We ran HSE06 hybrid DFT on tungsten incorporated on the indium sublattice next to a gallium monovacancy in ZnGaInO<sub>4</sub> (#10) (Ga and Zn ordered in rows, charge +2, spin 1, on the In site with 6 O at a mean 2.19 Å, about C1 symmetry, nucleus: Ga with 5 O at 1.82 to 2.16 Å, 2.16 Å from the atom with the most spin) (remark: the isotropic part lacks core polarization) and found that its ⁶⁹Ga A-tensor eigenvalue of least magnitude is -25.2 MHz, its intermediate-magnitude principal value of the ⁶⁹Ga hyperfine tensor is -25.6 MHz and its principal value of A(⁶⁹Ga) with the greatest magnitude is -26.4 MHz.

We ran HSE06 hybrid DFT on copper incorporated on the gallium sublattice in wurtzite GaN (#186) (charge -1, spin 1/2, about Cs symmetry, nucleus: Ga with 4 N at 1.92 to 1.96 Å, 3.17 Å from the atom with the most spin, mean of 3 alike) (remark: the isotropic part lacks core polarization) and found that its ⁶⁹Ga A-tensor eigenvalue of least magnitude is 12.8 MHz, its intermediate-magnitude principal value of the ⁶⁹Ga hyperfine tensor is 13.6 MHz and its principal value of A(⁶⁹Ga) with the greatest magnitude is 19.5 MHz.

We ran HSE06 hybrid DFT on boron incorporated on the silicon sublattice next to gallium incorporated on the silicon sublattice in α-quartz SiO<sub>2</sub> (#154) (charge -1, spin 1/2, about C1 symmetry, nucleus: Ga with 4 O at 1.78 to 1.91 Å, part of the defect, 1.91 Å from the atom with the most spin) (remark: the isotropic part lacks core polarization) and found that its ⁶⁹Ga A-tensor eigenvalue of least magnitude is -72.8 MHz, its intermediate-magnitude principal value of the ⁶⁹Ga hyperfine tensor is -77.1 MHz and its principal value of A(⁶⁹Ga) with the greatest magnitude is -79.6 MHz.

When fluorine incorporated on the oxygen sublattice next to a gallium monovacancy in beta-Ga<sub>2</sub>O<sub>3</sub> (#12) (charge +1, spin 3/2, on the Ga site with 4 O at a mean 1.84 Å and the O site with 3 Ga at a mean 1.91 Å, about Cs symmetry, nucleus: Ga with 6 O at 1.91 to 2.12 Å, 4.51 Å from the atom with the most spin) is calculated with HSE06 hybrid DFT (remark: the ground state is unsure; the isotropic part lacks core polarization), the ⁶⁹Ga A-tensor eigenvalue of least magnitude is -26.2 MHz, the intermediate-magnitude principal value of the ⁶⁹Ga hyperfine tensor is -27.3 MHz and the principal value of A(⁶⁹Ga) with the greatest magnitude is -27.7 MHz.

When nitrogen incorporated on the arsenic sublattice next to a gallium monovacancy in zinc-blende GaAs (#216) (charge -2, spin 1/2, about C1 symmetry, nucleus: Ga with 4 As at 2.44 to 2.47 Å, 2.44 Å from the atom with the most spin) is calculated with HSE06 hybrid DFT (remark: the isotropic part lacks core polarization), the ⁶⁹Ga A-tensor eigenvalue of least magnitude is -34.1 MHz, the intermediate-magnitude principal value of the ⁶⁹Ga hyperfine tensor is -39.8 MHz and the principal value of A(⁶⁹Ga) with the greatest magnitude is -42.1 MHz.

We ran HSE06 hybrid DFT on interstitial Ga in zinc-blende GaP (F-43m) (charge 0, spin 1/2, about Cs symmetry, nucleus: Ga with 3 P at 2.38 to 2.62 Å and 4 Ga at 2.67 to 2.76 Å, part of the defect, 2.67 Å from the atom with the most spin) (remark: this charge is never the stable one; the state is in doubt; the isotropic part lacks core polarization) and found that its ⁶⁹Ga A-tensor eigenvalue of least magnitude is -5.90 MHz, its intermediate-magnitude principal value of the ⁶⁹Ga hyperfine tensor is -7.29 MHz and its principal value of A(⁶⁹Ga) with the greatest magnitude is 43.4 MHz.